Simulation summary

Formula	Symmetry	Method	Remark	Average lattice thermal conductivity at 300 K [W/m·K]	Lattice thermal conductivity κ⊥ (normal to c) at 300 K [W/m·K]	Lattice thermal conductivity parallel to c (300 K) [W/m·K]	Directionally averaged lattice thermal conductivity at 300 K without isotope scattering [W/m·K]
PbAs2O6	P-31m	PBEsol	doubtful	7.662	9.798	3.388	7.677